{"compound": "HfTi3", "space_group": "P63/mmc", "method": "r²SCAN", "elastic shear modulus [GPa]": 53, "Young's modulus (Y) [GPa]": 138}
{"compound": "CaGe(BO3)2", "space_group": "R-3", "method": "r²SCAN", "elastic shear modulus [GPa]": 75, "Young's modulus (Y) [GPa]": 192}
{"compound": "BaMo6S8", "space_group": "R-3", "method": "r²SCAN", "elastic shear modulus [GPa]": 35, "Young's modulus (Y) [GPa]": 88}
{"compound": "ScNbN2", "space_group": "P6_3/mmc", "method": "r²SCAN+rVV10", "elastic shear modulus [GPa]": 207, "Young's modulus (Y) [GPa]": 500}
{"compound": "TlGaTe2", "space_group": "I4/mcm", "method": "r²SCAN", "elastic shear modulus [GPa]": 14, "Young's modulus (Y) [GPa]": 36}
{"compound": "2H delafossite CuAlO2", "method": "r²SCAN", "elastic shear modulus [GPa]": 89, "Young's modulus (Y) [GPa]": 230}
{"compound": "Sb2AsSe2", "space_group": "C2/m", "method": "r²SCAN", "elastic shear modulus [GPa]": 16, "Young's modulus (Y) [GPa]": 39}
{"compound": "Nb5Te4", "space_group": "I4/m", "method": "r²SCAN", "elastic shear modulus [GPa]": 42, "Young's modulus (Y) [GPa]": 107}
{"compound": "CoPd8", "space_group": "I4/mmm", "method": "r²SCAN", "elastic shear modulus [GPa]": 65, "Young's modulus (Y) [GPa]": 174}
{"compound": "Sc3PtGe3", "space_group": "C2/m", "method": "r²SCAN", "elastic shear modulus [GPa]": 58, "Young's modulus (Y) [GPa]": 149}
{"compound": "MnPt8", "space_group": "I4/mmm", "method": "r²SCAN", "elastic shear modulus [GPa]": 84, "Young's modulus (Y) [GPa]": 226}
{"compound": "antiperovskite Mn4N", "space_group": "Pm-3m", "method": "r²SCAN", "elastic shear modulus [GPa]": 91.6, "Young's modulus (Y) [GPa]": 225}
{"compound": "Sc6OsO12", "space_group": "R-3", "method": "r²SCAN", "elastic shear modulus [GPa]": 77, "Young's modulus (Y) [GPa]": 203}
{"compound": "ZnBeSe2", "space_group": "I-42d", "method": "r²SCAN", "elastic shear modulus [GPa]": 41, "Young's modulus (Y) [GPa]": 104}
{"compound": "ZrTaTe4", "space_group": "P-3m1", "method": "r²SCAN+rVV10", "elastic shear modulus [GPa]": 23, "Young's modulus (Y) [GPa]": 54}
{"compound": "hexagonal Fe2P", "method": "r²SCAN", "elastic shear modulus [GPa]": 117, "Young's modulus (Y) [GPa]": 300}